Simulation summary

According to r2SCAN+rVV10, Cd₃Se₄TeZn₂ (Imm2) has an electron mass (along a) of 0.11 m_e, an electron mass (along b) of 0.11 m_e and an electron mass (along c) of 0.11 m_e. According to r2SCAN+rVV10, CuSeCl (Cmce) has a formation energy of -0.40 eV/atom. According to r²SCAN, tetragonal Ge₃Nb₅ has a formation energy of -0.54 eV/atom. According to r²SCAN, Sc4CoRh2Zn (R-3m) has a mean Bader basin volume (Sc) of 10.7 Å³, a mean Bader basin volume (Co) of 19.5 Å³, a mean Bader basin volume (Rh) of 26.1 Å³ and a mean Bader basin volume (Zn) of 19.7 Å³. According to r2SCAN+U+rVV10, Cl₆HW (P-1) has a nearest neighbours (H–Cl) of 1.56 Å and a nearest neighbours (W–Cl) of 2.28 Å. According to r²SCAN, GaNbPd (P6₃/mmc) has an absorption of a small sphere in water (400 to 700 nm) of 14 μm²/μm³ and an absorption of a small sphere in water (700 to 1350 nm) of 4.1 μm²/μm³. According to r²SCAN, Al₂Ho₃ (P4₂/mnm) has a plasma frequency of 1.16 eV, a rms Fermi velocity of 1.46 ×10⁵ m/s, a resistivity times mean free path of 58.6 ×10⁻¹⁶ Ω m², a lowest plasma frequency of 1.14 eV, a highest plasma frequency of 1.19 eV and a resistivity times mean free path along best axis of 58.4 ×10⁻¹⁶ Ω m². At the r²SCAN level, Ba2Rh4InSn (P-3m1) shows an interband ε2 (0.5 eV) of 67, an interband ε2 (0.75 eV) of 41, an interband ε2 (1 eV) of 31, an interband ε2 (1.25 eV) of 22, an interband ε2 (1.5 eV) of 15 and an interband ε2 (2 eV) of 11.